DFT results

Within HSE06, LaRuNAs (space group P4/nmm) is found to have an elastic constant C33 of 337.1 GPa, an elastic constant C44 of 80.33 GPa, a Poisson's ratio (Hill average) of 0.275, a longitudinal speed of sound in a polycrystal of 5.874 km/s, a transverse speed of sound in a polycrystal of 3.271 km/s and an elastic Debye temperature of 421.3 K.
hexagonal Na₂AgAuTe₂ (space group P6̄m2) was studied in HSE06, where its elastic constant C33 equals 23.84 GPa, its elastic constant C44 equals 5.95 GPa, its Poisson's ratio (Hill average) equals 0.338, its longitudinal speed of sound in a polycrystal equals 2.721 km/s, its transverse speed of sound in a polycrystal equals 1.347 km/s and its elastic Debye temperature equals 150.1 K.
trigonal SrMgCu₂Hg₂ (space group P3̄m1) was studied in LDA, where its elastic constant C33 equals 84.15 GPa, its elastic constant C44 equals 23.70 GPa, its Poisson's ratio (Hill average) equals 0.328, its longitudinal speed of sound in a polycrystal equals 3.648 km/s, its transverse speed of sound in a polycrystal equals 1.845 km/s and its elastic Debye temperature equals 226.5 K.
Within PBEsol, trigonal SrPbSO₆ (space group P312) is found to have an elastic constant C33 of 109.9 GPa, an elastic constant C44 of 37.62 GPa, a Poisson's ratio (Hill average) of 0.315, a longitudinal speed of sound in a polycrystal of 5.148 km/s, a transverse speed of sound in a polycrystal of 2.673 km/s and an elastic Debye temperature of 374.9 K.
tetragonal InAl₂PAs₂ (space group I4̄m2) was studied in LDA, where its elastic constant C33 equals 105.2 GPa, its elastic constant C44 equals 48.68 GPa, its Poisson's ratio (Hill average) equals 0.285, its Vickers hardness (empirical estimate) equals 5.676 GPa, its longitudinal speed of sound in a polycrystal equals 5.459 km/s and its transverse speed of sound in a polycrystal equals 2.991 km/s.
Within PBEsol, trigonal Ta₂ZrV₂N₅ (space group P3m1) is found to have an elastic constant C33 of 816.7 GPa, an elastic constant C44 of 202.0 GPa, a Poisson's ratio (Hill average) of 0.222, a longitudinal speed of sound in a polycrystal of 7.694 km/s, a transverse speed of sound in a polycrystal of 4.598 km/s and an elastic Debye temperature of 702.5 K.
Within LDA, SrRhGa (space group P4/nmm) is found to have an elastic constant C33 of 60.39 GPa, an elastic constant C44 of 24.81 GPa, a Poisson's ratio (Hill average) of 0.247, a longitudinal speed of sound in a polycrystal of 3.782 km/s, a transverse speed of sound in a polycrystal of 2.193 km/s and an elastic Debye temperature of 257.8 K.
Within HSE06, tetragonal TiCo₃Zn₂ (space group P4/mmm) is found to have an elastic constant C33 of 270.6 GPa, an elastic constant C44 of 119.0 GPa, a Poisson's ratio (Hill average) of 0.259, a longitudinal speed of sound in a polycrystal of 6.207 km/s, a transverse speed of sound in a polycrystal of 3.538 km/s and an elastic Debye temperature of 513.2 K.
rhombohedral Ba₂AuO₂F (space group R3̄m) was studied in PBEsol, where its elastic constant C33 equals 43.15 GPa, its elastic constant C44 equals 11.14 GPa, its Poisson's ratio (Hill average) equals 0.392, its longitudinal speed of sound in a polycrystal equals 3.064 km/s, its transverse speed of sound in a polycrystal equals 1.290 km/s and its elastic Debye temperature equals 155.3 K.
Within PBEsol, trigonal ordered Sn₂CdSe₀.₅Te₂.₅ (space group P3m1) is found to have an elastic constant C33 of 65.73 GPa, an elastic constant C44 of 25.63 GPa, a Poisson's ratio (Hill average) of 0.323, a longitudinal speed of sound in a polycrystal of 3.402 km/s, a transverse speed of sound in a polycrystal of 1.739 km/s and an elastic Debye temperature of 189.1 K.
tetragonal Ir₃InAl₂ (space group P4/mmm) was studied in PBEsol, where its elastic constant C33 equals 308.7 GPa, its elastic constant C44 equals 100.9 GPa, its Drude plasma energy (mean over directions) equals 5.441 eV, its Drude plasma energy (in the basal plane) equals 5.346 eV, its Drude plasma energy (along c) equals 5.627 eV and its resistivity times mean free path, ρλ (mean over directions) equals 13.59 10⁻¹⁶ Ω m².
Within HSE06+D3(BJ), rhombohedral Ta₂CTe₂ (space group R3̄m) is found to have an elastic constant C33 of 103.2 GPa, an elastic constant C44 of 18.72 GPa and a Poisson's ratio (Hill average) of 0.261.
Within SG4, hexagonal VIrCo (space group P6₃/mmc) is found to have an elastic constant C33 of 595.7 GPa, an elastic constant C44 of 136.4 GPa, a Poisson's ratio (Hill average) of 0.277, a longitudinal speed of sound in a polycrystal of 6.153 km/s, a transverse speed of sound in a polycrystal of 3.420 km/s and an elastic Debye temperature of 492.9 K.
tetragonal CaIrRuGe₂ (space group I4̄m2) was studied in PBEsol, where its elastic constant C33 equals 184.4 GPa, its elastic constant C44 equals 53.74 GPa, its Poisson's ratio (Hill average) equals 0.286, its longitudinal speed of sound in a polycrystal equals 4.838 km/s, its transverse speed of sound in a polycrystal equals 2.650 km/s and its elastic Debye temperature equals 337.5 K.
Within rVV10, rhombohedral HfTi₂Se₆ (space group R3̄) is found to have an elastic constant C33 of 42.18 GPa, an elastic constant C44 of 12.17 GPa and a Poisson's ratio (Hill average) of 0.246.
tetragonal AgCuZnSiSe₄ (space group I4̄) was studied in PBEsol, where its elastic constant C33 equals 88.83 GPa, its elastic constant C44 equals 31.34 GPa, its Poisson's ratio (Hill average) equals 0.346, its longitudinal speed of sound in a polycrystal equals 4.247 km/s, its transverse speed of sound in a polycrystal equals 2.060 km/s and its elastic Debye temperature equals 245.6 K.